First-principles data

| crystal | space group | system | theory | remark | result |
|---|---|---|---|---|---|
| low-density a-InGaZnO<sub>4</sub> (ρ = 4.75 g/cm³) | - | O atom (bonded to 2 In, 1 Ga and 1 Zn at 1.85 to 2.26 Å), pristine structure from quench run 8 | LAK on r2SCAN geometries | such values missed their lab check; a learned potential made the glass | quadrupole coupling C_Q of ¹⁷O 3.35 MHz |
| amorphous In-Ga-Zn oxide (In:Ga:Zn = 1:1:4) | - | O atom (of a hydroxyl; neighbours Zn at 1.96 Å (which has 4 O), Zn at 2.01 Å (4 O), In at 2.36 Å (5 O); H at 0.980 Å; 0.98 Å from the defect) at interstitial H (charge +1; as a hydroxyl; nearest metals Zn at 2.3 Å, Zn at 2.4 Å, Zn at 2.5 Å, Zn at 2.6 Å and In at 2.7 Å) | DFT (r2SCAN) | such values missed their lab check; a learned potential made the glass | quadrupole coupling C_Q of ¹⁷O -5.17 MHz; field-gradient asymmetry η 0.14 |
| Li adatom on free-standing graphene with a hexavacancy (one six-membered ring missing) whose 6 rim atoms are replaced by N | - | - | r2SCAN+rVV10 | this method missed its lab check | binding energy (at its deepest site, against the free atom, positive if bound) 4.69 eV; energy relative to bulk Li (at its deepest site) -3.07 eV; energy relative to an adatom on the pristine sheet (at its deepest site) -3.30 eV |
| orthorhombic NiSi | Pnma, no. 62 | self-supporting film (orientation (100), thickness 0.77 nm), 12-atomic-layer slab, Si-terminated on both sides, unrelaxed spacing of 0.87 Å to the subsurface Ni layer, ordered Cl adlayer (5.4 atoms/nm²) on the top surface, T = 300 K, transport along [010], projected onto atomic spheres | DFT (r2SCAN) | - | share of the ballistic conductance (on the adsorbed Cl) 1.7 %; share of the ballistic conductance (layer 1 from the top, Si) 2.4 %; share of the ballistic conductance (layer 2 from the top, Ni) 16.6 %; share of the ballistic conductance (layer 3 from the top, Ni) 9.4 %; share of the ballistic conductance (layer 4 from the top, Si) 3.1 %; share of the ballistic conductance (layer 5 from the top, Si) 2.5 % |
| clean TiN(100) surface | - | reaction Mo(PhEt)2 → C16H19Mo* + H* (by C-H scission, on the surface's metal atoms; Mo(PhEt)2 = bis(ethylbenzene)molybdenum) at a full inhibitor layer of pyridine (bound by pyridine → C5H4N* + ½ H2; 4.5 per nm²), less one molecule per cell,, in-plane cell area 1.78 nm², pressure of the gas 10 Pa | transition-state theory on r2SCAN+rVV10 | not checked against measurements; a structure isn't fully relaxed; an unconfirmed saddle; assumes that the H is carried off; other bonds change too; with estimated vibrations | log10 of the net rate per site in s⁻¹, ignoring competing reactions (150 °C) -18.2; log10 of the net rate per site in s⁻¹, ignoring competing reactions (250 °C) -15.1; log10 of the net rate per site in s⁻¹, ignoring competing reactions (350 °C) -12.9 |
| otherwise H-covered Si(001)-2×1 | - | reaction Ge2H6(g) → GeH3* + GeH3* (dissociative adsorption) at the two atoms of one dimer (bare Si and bare Si), 2.36 nm² cell | rev-vdW-DF2//r2SCAN+rVV10 | not checked against measurements | adsorption energy before reaction (negative if bound) -0.52 eV; reaction energy (from the separated reactants to the product) -2.49 eV |
| unsupported ZnO(110) film (NaCl structure, Fm-3m, 9 cation layers) | - | no adsorbates | HSE06 on r2SCAN+rVV10 geometries | not checked against measurements; the k-mesh can miss a band edge | electron affinity (from the bulk band edge, mean of both faces) 3.40 eV |
| AlI adsorbed on Al-terminated Al3Ta(110) | - | - | optB88-vdW//rev-vdW-DF2 | the same calculation in rev-vdW-DF2 missed its lab check; the surface itself rearranges; some starts fell apart, so it may be short-lived | adsorption energy (negative if bound) -1.63 eV; formation energy (against Al(s), HI(g) and H2(g)) -1.31 eV |
| Cl_O in amorphous In-Ga-Zn-O (In:Ga:Zn = 3:2:1) | - | O site originally coordinated by two Ga at 1.88 and 1.89 Å and two In at 2.25 and 2.29 Å | DD-PBE0 | a learned potential made the glass; not checked against measurements; one site in one model | reaction energy of filling the O vacancy (negative if favourable) (from ½Cl2, charge 0 when empty and +1 when filled, Fermi level at the conduction band minimum) -0.61 eV; reaction energy of filling the O vacancy (negative if favourable) (from ½Cl2, charge +2 when empty and +1 when filled, Fermi level at the conduction band minimum) -1.76 eV |
| Si-precovered Ir(111) (16.5 Si per nm²) with adsorbed IrF | - | periodic surface cell of 1.03 square nanometres | optB88-vdW//rev-vdW-DF2 | the same calculation in rev-vdW-DF2 missed its lab check on clean surfaces; the surface itself rearranges; the layer rearranges into a lower form than its reference; the layer is metastable | formation energy (against Ir(s), HF(g) and H2(g)) -1.08 eV; change in adsorption energy from the clean surface (positive if weaker) -1.65 eV |
| gaseous Sr(OH)2 | - | name: dihydroxostrontium | B2GP-PLYP-D3(BJ)//ωB97X-D3(BJ) | not checked against measurements | vertical ionization energy 9.28 eV; adiabatic ionization energy 8.49 eV; vertical electron affinity 0.30 eV; adiabatic electron affinity 0.42 eV; anion vertical detachment energy 0.51 eV |
| polar orthorhombic (Pca21) Hf0.5Zr0.5O2 with Y on 6.25% of the cation sites and compensating vacancies on 1.56% of the O sites | - | (111) film at +2% biaxial strain, one quasi-random Hf15Zr15Y2O63 cell, single domain, axis 1 the long one and 3 along the polarization as counted from fluorite | r2SCAN+rVV10 | not checked against measurements | piezoelectric constant d33,f of a clamped film (along its normal) 0.12 pm/V |